{"compound": "rock-salt MgO", "system": "substitutional Pd impurity at the Mg site, charge +1, spin 1/2, about D4h symmetry, nucleus: O with 5 Mg at 2.05 to 2.11 Å and 1 Pd at 2.21 Å, 2.21 Å from the atom with the most spin, mean of 2 alike", "method": "r2SCAN on HSE06 geometries", "quadrupole coupling eQVzz/h of ¹⁷O [MHz]": -2.78, "net spin on the atom (in its Voronoi cell) [electrons]": 0.152}
{"compound": "HfSiO4", "space_group": "I41/amd", "system": "F–F complex (F_{O}–F_{O}), charge +1, spin 1/2, about C2 symmetry, nucleus: O with 1 Si at 1.63 Å and 2 Hf at 2.19 to 2.24 Å, 1.63 Å from the atom with the most spin, mean of 2 alike", "method": "PBEsol on HSE06 geometries", "remark": "this charge is never the stable one; the sign means little, as η is near 1", "quadrupole coupling eQVzz/h of ¹⁷O [MHz]": -3.07}
{"compound": "A-La2O3", "system": "F–vacancy complex (F_{O}–V_{O}), charge -3, spin 1, on the O site with 6 La at a mean 2.73 Å and the O site with 4 La at a mean 2.39 Å, about C1 symmetry, nucleus: O with 4 La at 2.36 to 2.45 Å, 5.97 Å from the atom with the most spin", "method": "r2SCAN on HSE06 geometries", "remark": "the ground state is unsure; the sign means little, as η is near 1", "quadrupole coupling eQVzz/h of ¹⁷O [MHz]": 0.38}
{"compound": "HfO2", "space_group": "Pca21", "system": "F on O's site next to Ti on Hf's site, charge 0, spin 1/2, on the O site with 3 Hf at a mean 2.10 Å, about C1 symmetry, nucleus: O with 2 Hf at 2.01 to 2.09 Å and 1 Ti at 2.12 Å, 2.12 Å from the atom with the most spin", "method": "r2SCAN on HSE06 geometries", "remark": "the electron may be partly the host's own", "quadrupole coupling eQVzz/h of ¹⁷O [MHz]": 1.70, "net spin on the atom (in its Voronoi cell) [electrons]": 0.016}
{"compound": "alpha-Al2O3", "system": "N–Cu complex (N_{O}–Cu_{i}), charge +3, spin 3/2, about C1 symmetry, nucleus: O with 4 Al at 1.89 to 2.17 Å and 1 Cu at 1.93 Å, 2.75 Å from the atom with the most spin", "method": "HSE", "remark": "the sign means little, as η is near 1", "quadrupole coupling eQVzz/h of ¹⁷O [MHz]": -3.07, "field-gradient asymmetry η": 0.97}
{"compound": "C-type Y2O3", "system": "Ge–Zr complex (Ge_{Y}–Zr_{Y}), charge +1, spin 1/2, on the Y site with 6 O at a mean 2.28 Å and the Y site with 6 O at a mean 2.28 Å, about C1 symmetry, nucleus: O with 1 Zr at 2.00 Å and 2 Y at 2.21 to 2.30 Å, 3.04 Å from the atom with the most spin", "method": "HSE", "remark": "this charge is never the stable one; the sign means little, as η is near 1", "quadrupole coupling eQVzz/h of ¹⁷O [MHz]": -0.96, "field-gradient asymmetry η": 0.98}
{"compound": "hexagonal GeO2", "system": "Hf–vacancy complex (Hf_{Ge}–V_{Ge}), charge -1, spin 1/2, about C1 symmetry, nucleus: O with 1 Ge at 1.70 Å and 1 Hf at 2.02 Å, part of the defect, 3.42 Å from the atom with the most spin", "method": "r2SCAN on HSE06 geometries", "quadrupole coupling eQVzz/h of ¹⁷O [MHz]": -6.27, "net spin on the atom (in its Voronoi cell) [electrons]": 0.000}
{"compound": "beta-Ga2O3", "space_group": "C2/m", "system": "Nb on Ga's site, charge +1, spin 1/2, on the Ga site with 6 O at a mean 2.00 Å, about Cs symmetry, nucleus: O with 3 Ga at 1.88 to 2.08 Å and 1 Nb at 2.14 Å, 2.14 Å from the atom with the most spin, mean of 2 alike", "method": "r2SCAN on HSE06 geometries", "quadrupole coupling eQVzz/h of ¹⁷O [MHz]": -2.48, "net spin on the atom (in its Voronoi cell) [electrons]": 0.034}
{"compound": "m-ZrO2", "system": "Y–H complex (Y_{Zr}–H_{i}), charge +1, spin 1/2, about C1 symmetry, nucleus: O with 3 Zr at 2.14 to 2.17 Å and 1 O at 2.31 Å, 2.31 Å from the atom with the most spin", "method": "r2SCAN on HSE06 geometries", "remark": "a lower, rearranged state exists", "quadrupole coupling eQVzz/h of ¹⁷O [MHz]": -6.78, "net spin on the atom (in its Voronoi cell) [electrons]": 0.416}
{"compound": "HfZrO4", "space_group": "Pc", "system": "F–Y complex (F_{O}–Y_{Zr}), polar orthorhombic phase, Hf and Zr in alternate (001) planes, charge +1, spin 1/2, on the O site with 1 Hf and 2 Zr at a mean 2.11 Å, about C1 symmetry, nucleus: O with 2 Hf at 2.09 to 2.13 Å and 1 Zr at 2.19 Å, 2.7 Å from the atom with the most spin", "method": "r2SCAN on HSE06 geometries", "remark": "a lower, rearranged state exists", "quadrupole coupling eQVzz/h of ¹⁷O [MHz]": 0.84, "net spin on the atom (in its Voronoi cell) [electrons]": 0.061}
{"compound": "InGaZnO4", "space_group": "P2/m", "system": "W on In's site next to a vacancy of Ga, Ga and Zn ordered in rows, charge -1, spin 1/2, on the In site with 6 O at a mean 2.19 Å, about C1 symmetry, nucleus: O with 1 W at 2.00 Å, 1 Ga at 2.09 Å and 2 In at 2.27 to 2.31 Å, 2.0 Å from the atom with the most spin", "method": "HSE", "remark": "sensitive to the k-mesh; the sign means little, as η is near 1", "quadrupole coupling eQVzz/h of ¹⁷O [MHz]": 1.40, "field-gradient asymmetry η": 0.99}
{"compound": "antiferrodistortive SrTiO3", "system": "substitutional Mo impurity at the Ti site, charge +1, spin 1/2, about C1 symmetry, nucleus: O with 1 Mo at 1.89 Å, 1 Ti at 2.10 Å and 2 Sr at 2.72 to 2.73 Å, 1.89 Å from the atom with the most spin", "method": "r2SCAN on HSE06 geometries", "remark": "some of the distortion may be the host's own", "quadrupole coupling eQVzz/h of ¹⁷O [MHz]": -0.43, "net spin on the atom (in its Voronoi cell) [electrons]": -0.014}